wurtzite GaN with As on 2.08% of the anion sites, stress-free, Ga48N47As cell, single domain / r²SCAN+rVV10 (remark: not checked against measurements) / e<sub>33</sub>: 0.75 C/m² / e<sub>31</sub>: -0.41 C/m² / e<sub>15</sub>: -0.29 C/m² / effective piezoelectric stress coefficient e<sub>31</sub>,f of a clamped film: -0.60 C/m²
clean (110) face of GaAs, reaction In (adatom) + Ga (top layer) → In (top layer) + Ga (adatom) (an adatom's exchange into the top layer), 1.35 nm² slab cell / HSE06-D3(BJ)//r²SCAN+rVV10 (remark: not checked against measurements) / activation energy E<sub>a</sub>: 1.55 eV / reverse reaction barrier: 1.08 eV
electron-impact fragmentation of IrH<sub>2</sub>F<sub>2</sub> gas into the cation IrH<sub>2</sub>F⁺ and the atomic anion F⁻ / r²SCAN-D4//ωB97X-D3(BJ) (remark: not checked against measurements) / thermochemical onset at 0 K: 10.46 eV
a single Pt adatom on Ag(111) / PBEsol (remark: the same calculation in r2SCAN+rVV10 missed its lab check on metal adatoms) / adsorption energy relative to the free atom (negative = bound): -4.244 eV
TiN (100), bare, reaction Mo(NMe2)4 → C8H23MoN4* + H* (by C-H scission, on the surface's metal atoms; Mo(NMe2)4 = tetrakis(dimethylamido)molybdenum) at a full inhibitor layer of butanethiol (bound by BuSH → C4H9S* + ½ H2; 5.6 per nm²), A = 1.78 nm², P = 10 Pa / transition-state theory on r²SCAN+rVV10 (remark: not checked against measurements; from a constrained structure, not a true saddle; its electronic state is in doubt; the reference layer relaxed to a lower form; with estimated vibrations) / Arrhenius activation energy of the reaction from the adsorbed state at 250 °C: 6.12 eV / base-10 logarithm of the Arrhenius A factor for reaction from the adsorbed precursor state in s⁻¹ at 250 °C: 8.0 / log10 of the rate constant from the adsorbed state in s⁻¹ at 250 °C: -50.9 / log10 of the reaction probability per surface collision at 250 °C: -65.0
reaction 5 Al3Sc(s) + Al(CH3CH(CH2)CH3)3(g) → 4 Al4C3(s) + 5 ScH2(s) + 17/2 H2(g) / r²SCAN+rVV10//rev-vdW-DF2 (remark: this method missed its lab check, putting depositions too far uphill) / reaction energy (electronic): -3.00 eV / Δ<sub>r</sub>G at 200 °C, p<sub>i</sub> = 1 bar for every gas: -8.91 eV / Δ<sub>r</sub>G at 300 °C, p<sub>i</sub> = 1 bar for every gas: -9.53 eV / Δ<sub>r</sub>G at 400 °C, p<sub>i</sub> = 1 bar for every gas: -10.18 eV
(2×1)-reconstructed Si<sub>0.5</sub>Ge<sub>0.5</sub>(100) with each dimer atom capped by a single H, Ru atom (in O3Ru; bonded to 3 O, and to Ge of the surface) of reacted RuO4 (split into O3Ru (on Ge and Si) and O (on Si)), areal coverage of 0.82 per square nanometer / r²SCAN on r²SCAN+rVV10 geometries (remark: one random arrangement of the alloy; other products may be lower) / ground-state QTAIM charge of Ru: 1.42 e
amorphous Al<sub>2</sub>O<sub>3</sub> with 7.2 OH per 100 Å² of surface, reaction [C6H6N]* + HfCl4 → Cl* + [C6H6N]HfCl3 at a full inhibitor layer of aniline (bound by aniline + OH* → C6H6N* + H2O; 4.5 per nm²), A = 1.11 nm², P = 10 Pa / transition-state theory on r²SCAN+rVV10 (remark: not checked against measurements; from a constrained structure, not a true saddle; one patch of a glass that a learned potential made; the constraint may raise the top; the slab has a lower form; the true top may be higher; with estimated vibrations) / base-10 logarithm of the per-site net rate in s⁻¹ at 150 °C, assuming no competing reactions: -22.5 / base-10 logarithm of the per-site net rate in s⁻¹ at 250 °C, assuming no competing reactions: -18.2 / base-10 logarithm of the per-site net rate in s⁻¹ at 350 °C, assuming no competing reactions: -15.3
hydroxylated α-cristobalite SiO<sub>2</sub>(101) (single silanols, 4.9 OH/nm²), O atom (in C4H11O3Si; bonded to C and Si; accepting an H bond from O) of the adsorbed product of the step O-Si(OEt)3* + H2O → O-Si(OH)(OEt)2* + EtOH (earlier: Si(OEt)4 binds at O-H and loses OEt as EtOH), areal coverage of 0.61 per square nanometer / PBEsol ΔSCF on r²SCAN+rVV10 geometries (remark: its lab check passed, but had no case like this; the product may have lower forms) / O 1s core-level binding energy (CLBE, from the surface's pre-adsorption vacuum level, aligned to one measured peak): 538.29 eV / O 1s chemical shift referenced to the substrate's own O 1s line: 0.34 eV
the gas-phase dissociative electron attachment e⁻ + EtNH2 → NH2CH2CH2 + H⁻, parent molecule: ethylamine / PBE0-D3(BJ)//ωB97X-D3(BJ) (remark: not checked against measurements) / thermochemical onset at 0 K: 3.57 eV
isolated Tl⁰–Tl⁰ atom pair, lowest-energy electronic solution found, interaction potential in units of the bare nucleus–nucleus Coulomb energy / scalar-relativistic r²SCAN (remark: not checked against measurements; lacks spin-orbit coupling, which matters here) / screening function φ(1.2 Å): 0.00225 / screening function φ(1.3 Å): 0.00160 / screening function φ(1.4 Å): 0.00113 / screening function φ(1.5 Å): 0.000785 / screening function φ(1.6 Å): 0.000544 / screening function φ(1.8 Å): 0.000251
the gas-phase reaction Ti(OH) → Ti + OH / r²SCAN-D4//PBE0-D3(BJ) (remark: not checked against measurements; a ground state's spin is unsure) / bond strength as the dissociation enthalpy at T = 298 K: 491.8 kJ mol⁻¹
aqueous Sn(OH)<sub>3</sub>-OSn(OH)<sub>3</sub> + OH⁻ reaction (Sn–O cleavage, SnO<sub>2</sub> cluster model), 1 further explicit water, etchant at 1 mol/L, hydrolysis / ωB97M-V/SMD//B3LYP-D4 (remark: this method missed its lab check; the metal has fewer neighbors than in many solids, so may react far more easily than its film; the metal may hold too few waters; with so few waters the separated reactants lie too high, so the etchant seems too reactive; ωB97M-V's barriers on metals are below measured ones; forms with a further bridge, which can be much lower, were left out) / ΔE‡_elec(gas) contribution to ΔG‡ (25 °C): 31.0 kJ mol⁻¹ / implicit solvation term in ΔG‡ (25 °C): 15.1 kJ mol⁻¹ / zero-point component ΔE<sub>ZPE</sub> of the Gibbs activation energy at 25 °C: -0.8 kJ mol⁻¹ / thermal enthalpy component of the free energy barrier at 25 °C: -2.6 kJ mol⁻¹ / −TΔ‡S (25 °C): 4.3 kJ mol⁻¹
cyclo[CH2CH2CH2CH2CH2] adsorbed on Mo(111) / r²SCAN+rVV10//rev-vdW-DF2 (remark: the same calculation in rev-vdW-DF2 missed its lab check on binding energies) / harmonic-oscillator adsorption free energy at 10 Pa, 200 °C: 0.45 eV / harmonic-oscillator adsorption free energy at 10 Pa, 300 °C: 0.68 eV / harmonic-oscillator adsorption free energy at 10 Pa, 400 °C: 0.91 eV
reaction Mo((CH3)3CN)2(CH3NCH2)(N(CH3)2)* → Mo((CH3)3CN)2(N(CH3)2)* + CH3NCH2* on Mo/N-terminated β-Mo2N(001) / harmonic transition-state theory on optB88-vdW//rev-vdW-DF2 (remark: the same calculation in rev-vdW-DF2 missed its lab check on barriers; the program warned about an electronic state; no saddle, and the path may rise further) / 200 °C forward rate constant, log10(k/s⁻¹): 11.5 / 300 °C forward rate constant, log10(k/s⁻¹): 11.7 / 400 °C forward rate constant, log10(k/s⁻¹): 11.9 / log10 of the reverse reaction rate per site in s⁻¹ at unit coverages and 300 °C: 4.7
cleavage of free MnH(CO)⁺ into Mn(CO) and H with the charge retained on the H fragment / ωB97M-V//ωB97X-D3(BJ) (remark: not checked against measurements; a ligand is only loosely held, with no true bond) / energy of dissociation at 0 K: 8.87 eV
Ru (space group P6<sub>3</sub>/mmc, No. 194), open [1-100] step on the (0001) surface, unreconstructed monatomic steps, vicinal (1 1 -2 11) surface, terrace width 7.4 Å, averaged over the two alternating steps and over Ru atoms with coordination number 10 (cutoff 3.15 Å) / PBEsol / outward relaxation perpendicular to the vicinal surface relative to the bulk-terminated position: -0.01 Å / average bond length change relative to bulk: -0.3 % / occupied d-band center relative to the Fermi level: -2.85 eV
aqueous conversion of [Zn(C5H7O2)(H2O)4]⁺ (octahedral, singlet, ligand bound by 2 carbonyl O) to [Zn(C5H7O2)(H2O)3]⁺ (trigonal bipyramidal, singlet, ligand bound by 2 carbonyl O), balanced by liquid water; ligand, in any protonation state: acetylacetonate / r²SCAN-D4/SMD//B3LYP-D4 with no outer waters (remark: not checked against measurements) / standard-state Gibbs free energy change (25 °C): 7.4 kJ mol⁻¹
bare, unpassivated (001) surface of the C54 polymorph of TiSi<sub>2</sub>, O atom (in O4Ru; bonded to Ru, and to Si and Ti of the surface; one of 4 alike) of reacted RuO4 (split into O3Ru (on Si and Ti) and O (on Si and Ti)), areal coverage of 0.64 per square nanometer / r²SCAN+rVV10 (remark: the thin slab distorts; the surface is metastable, as it has a lower form; other products may be lower) / interatomic distance between bonded O and Ru atoms: 2.01 Å / r(O_ads–Si_surf): 1.69 Å / r(O_ads–Ti_surf): 2.07 Å / vertical position with respect to the top non-H surface atom prior to adsorption: 1.2 Å
aqueous conversion of [MoF(OH)3(H2O)2] (distorted octahedral, triplet) to [MoF(OH)3(H2O)] (trigonal bipyramidal, triplet), H₂O(l) used to balance the equation / PBE0-D3(BJ)/SMD//B3LYP-D4 with no outer waters (remark: not checked against measurements) / standard-state Gibbs free energy change (25 °C): -11.3 kJ mol⁻¹
the aqueous equilibrium [Hf(H2O)8]⁴⁺ + Cl⁻ ⇌ [HfCl(H2O)7]³⁺ + H2O / PBE0-D3(BJ)/SMD//B3LYP-D4 with 12 explicit outer waters (remark: the same calculation in ωB97M-V/SMD missed its lab check; the method's mean absolute error on like measurements is 2.2 log units) / log₁₀ K<sub>bind</sub> (25 °C): -5.3
bare Co(0001), O atom (in C5MoO5; bonded to C, and to Co of the surface; one of 2 alike) of reacted Mo(CO)6 (split into C5MoO5 (on Co) and CO (on Co)), coverage 1.19 per nm² / r²SCAN on r²SCAN+rVV10 geometries (remark: other products may be lower) / ground-state QTAIM charge of O: -1.13 e / Bader charge of O with the core hole (hole charge included): -0.76 e / increase in the adsorbate's Bader electron population with the core hole (an overestimate of the charge transfer): 0.90 / CLS_max − CLS_min for O 1s over like atoms (initial state): 0.12 eV
gaseous IrCl(OH), name: chloro(hydroxo)iridium / ωB97M-V without VV10//ωB97X-D3(BJ) / molecular dipole moment: 1.86 D
Ru interstitial in a-ZrO<sub>2</sub>, q = -1, E<sub>F</sub> = E<sub>g</sub>/2 above the VBM, average of the lowest-energy sites of all cells / r²SCAN+rVV10 on r²SCAN geometries (remark: not checked against measurements; a learned potential made the glass) / dissolution energy relative to bulk Ru: 4.30 eV / solution energy relative to an isolated Ru atom: -2.37 eV
reduced-density amorphous InGaZnO<sub>4</sub> (ρ = 5.24 g cm⁻³), O atom (bonded to 1 In and 2 Ga; 2.96 Å from the defect) at interstitial H (charge -1; as a hydroxyl; nearest metals Zn at 2.5 Å, Ga at 2.7 Å, In at 2.9 Å, Ga at 3.3 Å and Ga at 3.6 Å) / r2SCAN (remark: not checked against measurements; a learned potential made the glass; metals trap two of the electrons, and in HSE06 such forms are almost never as stable as charge +1; includes a lasting rearrangement of the glass; without the cell's charged background, about 0.2 eV higher per unit of positive charge; with the core hole its sign may differ) / initial-state O 1s core-level shift (CLS) from the mean O binding energy in the defect-free film: 0.35 eV / initial-state ΔBE(O 1s) vs. the same atom without the defect: -0.13 eV
rutile SnO<sub>2</sub> (space group P4<sub>2</sub>/mnm, No. 136), nitrogen on the oxygen site (NO), spin-1/2 center with charge 0 and roughly C_2v symmetry / HSE06 / total spin-up minus spin-down population of the N atoms: 0.94 electrons / total spin-up minus spin-down population of the O atoms: 0.08 electrons / total spin-up minus spin-down population of the Sn atoms: -0.02 electrons
Re(0001) with a terrace F coverage of 1.0 nm⁻², etch step *ReF3 + *F → ReF4(g) (the Re is an adatom, and takes F from the terrace), lateral cell area of 1.05 nm² / transition-state theory on RPBE//r²SCAN+rVV10 (remark: not checked against measurements; a higher saddle may lie on the way; the products lie above the transition state) / log10(k/s⁻¹) for barrier crossing at 25 °C: 0.6 / log10(k/s⁻¹) for barrier crossing at 250 °C: 5.9 / log10(k/s⁻¹) for barrier crossing at 600 °C: 8.7
gaseous MoCl2(CO)⁻, quartet, anion of: carbonyldichloromolybdenum / r²SCAN-D4//ωB97X-D3(BJ) / electronic energy of the S = 1/2 state relative to the S = 3/2 state: 0.21 eV
gaseous SbO2F, name: fluorodioxoantimony / ωB97M-V//ωB97X-D3(BJ) (remark: not checked against measurements; spin-contaminated) / first VDE of the corresponding monoanion: 4.19 eV
wurtzite ZnO with 4.17% Li and 4.17% Ga on the cation sublattice, zero pressure, one Zn<sub>44</sub>Li<sub>2</sub>Ga<sub>2</sub>O<sub>48</sub> SQS, single-domain state / PBEsol (remark: the same calculation in r2SCAN+rVV10 missed its lab check) / piezoelectric charge constant d33: 11.8 pm/V / piezoelectric charge constant d31: -5.9 pm/V / piezoelectric charge constant d15: -13.3 pm/V / effective thin-film piezoelectric constant d33,f, clamped in plane, along c: 5.95 pm/V
HfO2 (space group P21/c), baddeleyite structure, axes a < b < c, β = 100°, in uniaxial strain normal to (100), lateral lattice held / r2SCAN / longitudinal stiffness coefficient in the linear elastic regime: 365 GPa
a Ge dangling bond (backed by three Si) near the interface of SiO2 on relaxed Si0.75Ge0.25(001), 0.6 Å into the Si0.75Ge0.25 from interface 2 / HSE06 (remark: one site in one model; this method failed its lab check on Si and SiC) / effective correlation energy U (negative for negative-U behavior), charge state 0: 0.93 eV